Computed values

Within DFT (r2SCAN), an In atom (bonded to 5 O; 2.70 Å from the defect) at interstitial H (charge -1; as a hydroxyl; nearest metals Zn at 2.4 Å, Zn at 2.4 Å, In at 2.6 Å, In at 2.7 Å and Ga at 3.1 Å) in a-InGaZnO (In:Ga:Zn = 5:1:6) (remark: not checked against measurements; a learned potential made the glass; it may ionize in a larger cell; metals trap two of the electrons, and in HSE06 such forms are almost never as stable as charge +1; without the cell's charged background, about 0.2 eV higher per unit of positive charge; with the core hole its sign may differ) is found to have an initial-state indium 1s core-electron binding energy minus its mean value in the film without defects of -0.21 eV and an In 1s binding energy shift in the initial-state approximation, relative to the same atom without the defect of 0.11 eV.

An In atom (with a share of the trapped electrons; neighbours O at 2.11, 2.14, 2.26 and 2.46 Å; nearest metal In at 2.83 Å; 1.69 Å from the defect) at an O vacancy with one H 4.6 Å away (charge -1; as H on metal; the missing O was bonded to 3 In and 1 Zn; the metals nearest to the vacant site are In at 1.7 Å, In at 2.3 Å, In at 2.5 Å, In at 2.5 Å and Zn at 3.5 Å) in indium zinc oxide (amorphous, 1 In per 1 Zn) was studied in DFT (r2SCAN) (remark: not checked against measurements; a learned potential made the glass; it may ionize in a larger cell; metals trap two of the electrons, and in HSE06 such forms are almost never as stable as charge +1; without the cell's charged background, about 0.2 eV higher per unit of positive charge; with the core hole its sign may differ), where its initial-state indium 1s core-electron binding energy minus its mean value in the film without defects equals 0.17 eV and its In 1s binding energy shift in the initial-state approximation, relative to the same atom without the defect equals -0.21 eV.

An In atom (bonded to 7 O; 2.80 Å from the defect) at interstitial H (charge +1; as a hydroxyl; nearest metals In at 2.3 Å, In at 2.5 Å, In at 2.8 Å, In at 2.8 Å and In at 2.8 Å) in indium gallium oxide (amorphous, 2 In per 1 Ga) was studied in DFT (r2SCAN) (remark: not checked against measurements; a learned potential made the glass; without the cell's charged background, about 0.2 eV higher per unit of positive charge; with the core hole its sign may differ), where its initial-state indium 1s core-electron binding energy minus its mean value in the film without defects equals 0.37 eV and its In 1s binding energy shift in the initial-state approximation, relative to the same atom without the defect equals 0.15 eV.

Within DFT (r2SCAN), an In atom (bonded to 6 O; 2.73 Å from the defect) at interstitial H (charge +1; as a hydroxyl; nearest metals In at 2.5 Å, In at 2.6 Å, In at 2.6 Å, In at 2.7 Å and In at 3.2 Å) in a-InGaZnO (In:Ga:Zn = 10:1:1) (remark: not checked against measurements; a learned potential made the glass; without the cell's charged background, about 0.2 eV higher per unit of positive charge; with the core hole its sign may differ) is found to have an initial-state indium 1s core-electron binding energy minus its mean value in the film without defects of -0.19 eV and an In 1s binding energy shift in the initial-state approximation, relative to the same atom without the defect of 0.25 eV.

Within DFT (r2SCAN), an In atom (bonded to 5 O and 1 H; to 6 O without the defect; 2.01 Å from the defect) at an O vacancy holding one H (charge +1; as H on metal; the missing O was bonded to 3 In and 1 Zn; nearest metals In at 2.1 Å, In at 2.2 Å, Zn at 2.6 Å, In at 2.7 Å and Zn at 2.9 Å) in a-InGaZnO (In:Ga:Zn = 3:1:1) (remark: not checked against measurements; a learned potential made the glass; without the cell's charged background, about 0.2 eV higher per unit of positive charge; with the core hole its sign may differ) is found to have an initial-state indium 1s core-electron binding energy minus its mean value in the film without defects of 0.29 eV and an In 1s binding energy shift in the initial-state approximation, relative to the same atom without the defect of 0.25 eV.

Within DFT (r2SCAN), an In atom (bonded to 6 O; 3.39 Å from the defect) at an O vacancy holding two H (charge 0; as two H on metals; the missing O was bonded to 3 In and 1 Ga; nearest metals Ga at 2.1 Å, In at 2.2 Å, In at 2.2 Å, In at 2.3 Å and In at 3.6 Å) in indium gallium oxide (amorphous, 3 In per 1 Ga) (remark: not checked against measurements; a learned potential made the glass; with the core hole its sign may differ) is found to have an initial-state indium 1s core-electron binding energy minus its mean value in the film without defects of -0.03 eV and an In 1s binding energy shift in the initial-state approximation, relative to the same atom without the defect of 0.04 eV.

An In atom (bonded to 6 O; 3.58 Å from the defect) at interstitial H (charge +1; as a hydroxyl; nearest metals Ga at 2.3 Å, Ga at 2.6 Å, In at 2.8 Å, Zn at 2.9 Å and In at 3.0 Å) in a-InGaZnO<sub>4</sub> obtained at a quenching rate of 3 K ps⁻¹ was studied in DFT (r2SCAN) (remark: not checked against measurements; a learned potential made the glass; includes a lasting rearrangement of the glass; without the cell's charged background, about 0.2 eV higher per unit of positive charge; with the core hole its sign may differ), where its initial-state indium 1s core-electron binding energy minus its mean value in the film without defects equals -0.69 eV and its In 1s binding energy shift in the initial-state approximation, relative to the same atom without the defect equals -0.24 eV.

An In atom (bonded to 5 O; 3.09 Å from the defect) at an O vacancy with one H 4.2 Å away (charge -1; as H on metal; the missing O was bonded to 2 In and 2 Zn; the metals nearest to the vacant site are In at 1.6 Å, Zn at 2.0 Å, Zn at 2.5 Å, In at 3.1 Å and Zn at 3.3 Å) in amorphous In-Zn oxide (In:Zn = 1:2) was studied in DFT (r2SCAN) (remark: not checked against measurements; a learned potential made the glass; it may ionize in a larger cell; metals trap two of the electrons, and in HSE06 such forms are almost never as stable as charge +1; without the cell's charged background, about 0.2 eV higher per unit of positive charge; with the core hole its sign may differ), where its initial-state indium 1s core-electron binding energy minus its mean value in the film without defects equals -0.23 eV and its In 1s binding energy shift in the initial-state approximation, relative to the same atom without the defect equals -0.16 eV.

An In atom (bonded to 6 O; 3.07 Å from the defect) at an O vacancy with one H 4.4 Å away (charge -1; as H on metal; the missing O was bonded to 2 In and 2 Zn; the metals nearest to the vacant site are In at 1.8 Å, In at 2.0 Å, Zn at 2.2 Å, Zn at 3.2 Å and In at 3.5 Å) in indium zinc oxide (amorphous, 2 In per 1 Zn) was studied in DFT (r2SCAN) (remark: not checked against measurements; a learned potential made the glass; the structure isn't a minimum in HSE06; it may ionize in a larger cell; metals trap two of the electrons, and in HSE06 such forms are almost never as stable as charge +1; without the cell's charged background, about 0.2 eV higher per unit of positive charge; with the core hole its sign may differ), where its initial-state indium 1s core-electron binding energy minus its mean value in the film without defects equals 0.20 eV and its In 1s binding energy shift in the initial-state approximation, relative to the same atom without the defect equals 0.10 eV.

An In atom (bonded to 5 O; 3.51 Å from the defect) at an O vacancy (charge +2; the missing O was bonded to 2 In and 2 Zn; nearest metals In at 2.4 Å, In at 2.5 Å, Zn at 2.6 Å, Zn at 2.6 Å and Zn at 3.4 Å) in indium zinc oxide (amorphous, 1 In per 5 Zn) was studied in DFT (r2SCAN) (remark: not checked against measurements; a learned potential made the glass; without the cell's charged background, about 0.2 eV higher per unit of positive charge; with the core hole its sign may differ), where its initial-state indium 1s core-electron binding energy minus its mean value in the film without defects equals 0.15 eV and its In 1s binding energy shift in the initial-state approximation, relative to the same atom without the defect equals -0.10 eV.

Within DFT (r2SCAN), an In atom (bonded to 5 O; to 6 O without the defect; 2.44 Å from the defect) at an O vacancy with one H 2.1 Å away (charge -1; as H on metal; the missing O was bonded to 1 In, 1 Ga and 1 Zn; the metals nearest to the vacant site are Zn at 1.5 Å, Ga at 1.6 Å, In at 2.4 Å, Ga at 3.1 Å and Zn at 3.3 Å) in a-InGaZnO (In:Ga:Zn = 1:3:2) (remark: not checked against measurements; a learned potential made the glass; the structure isn't a minimum in HSE06; metals trap two of the electrons, and in HSE06 such forms are almost never as stable as charge +1; without the cell's charged background, about 0.2 eV higher per unit of positive charge; with the core hole its sign may differ) is found to have an initial-state indium 1s core-electron binding energy minus its mean value in the film without defects of 0.38 eV and an In 1s binding energy shift in the initial-state approximation, relative to the same atom without the defect of 0.33 eV.

Within DFT (r2SCAN), an In atom (bonded to 5 O and 1 H; to 6 O without the defect; 1.84 Å from the defect) at interstitial H (charge -1; as H on metal; nearest metals Zn at 1.8 Å, In at 1.8 Å, Zn at 3.2 Å, Ga at 3.4 Å and Ga at 3.7 Å) in a-InGaZnO (In:Ga:Zn = 4:1:1) (remark: not checked against measurements; a learned potential made the glass; usually not the lowest form at this charge; includes a lasting rearrangement of the glass; without the cell's charged background, about 0.2 eV higher per unit of positive charge; with the core hole its sign may differ) is found to have an initial-state indium 1s core-electron binding energy minus its mean value in the film without defects of -0.23 eV and an In 1s binding energy shift in the initial-state approximation, relative to the same atom without the defect of 0.36 eV.

An In atom (bonded to 5 O; to 4 O without the defect; 3.86 Å from the defect) at an O vacancy holding one H (charge +1; as H on metal; the missing O was bonded to 3 In; nearest metals In at 1.9 Å, In at 2.1 Å, In at 2.3 Å, In at 3.1 Å and Ga at 3.3 Å) in a-InGaZnO (In:Ga:Zn = 2:1:1) was studied in DFT (r2SCAN) (remark: not checked against measurements; a learned potential made the glass; without the cell's charged background, about 0.2 eV higher per unit of positive charge; with the core hole its sign may differ), where its initial-state indium 1s core-electron binding energy minus its mean value in the film without defects equals 0.37 eV and its In 1s binding energy shift in the initial-state approximation, relative to the same atom without the defect equals 0.19 eV.

An In atom (bonded to 6 O; 2.56 Å from the defect) at an O vacancy holding two H (charge +2; as one H on metal and a hydroxyl; the missing O was bonded to 2 In and 1 Ga; nearest metals Ga at 1.8 Å, In at 2.1 Å, In at 2.5 Å, Ga at 2.9 Å and Zn at 3.1 Å) in amorphous In-Ga-Zn oxide (In:Ga:Zn = 2:3:1) was studied in DFT (r2SCAN) (remark: not checked against measurements; a learned potential made the glass; without the cell's charged background, about 0.2 eV higher per unit of positive charge; with the core hole its sign may differ), where its initial-state indium 1s core-electron binding energy minus its mean value in the film without defects equals 0.17 eV and its In 1s binding energy shift in the initial-state approximation, relative to the same atom without the defect equals 0.39 eV.

Within DFT (r2SCAN), an In atom (bonded to 5 O; 3.63 Å from the defect) at interstitial H (charge -1; as a hydroxyl; nearest metals In at 2.6 Å, In at 3.0 Å, In at 3.0 Å, In at 3.3 Å and In at 3.3 Å) in amorphous In-Zn oxide (In:Zn = 5:1) (remark: not checked against measurements; a learned potential made the glass; the structure isn't a minimum in HSE06; it may ionize in a larger cell; metals trap two of the electrons, and in HSE06 such forms are almost never as stable as charge +1; includes a lasting rearrangement of the glass; without the cell's charged background, about 0.2 eV higher per unit of positive charge; with the core hole its sign may differ) is found to have an initial-state indium 1s core-electron binding energy minus its mean value in the film without defects of -0.16 eV and an In 1s binding energy shift in the initial-state approximation, relative to the same atom without the defect of 0.17 eV.

An In atom (bonded to 5 O; 3.98 Å from the defect) at an O vacancy with one H 3.9 Å away (charge -1; as H on metal; the missing O was bonded to 2 Ga and 1 Zn; the metals nearest to the vacant site are Ga at 1.3 Å, Ga at 2.1 Å, In at 2.1 Å, Ga at 3.3 Å and Ga at 3.4 Å) in a-InGaZnO (In:Ga:Zn = 1:2:1) was studied in DFT (r2SCAN) (remark: not checked against measurements; a learned potential made the glass; metals trap two of the electrons, and in HSE06 such forms are almost never as stable as charge +1; without the cell's charged background, about 0.2 eV higher per unit of positive charge; with the core hole its sign may differ), where its initial-state indium 1s core-electron binding energy minus its mean value in the film without defects equals 0.07 eV and its In 1s binding energy shift in the initial-state approximation, relative to the same atom without the defect equals -0.01 eV.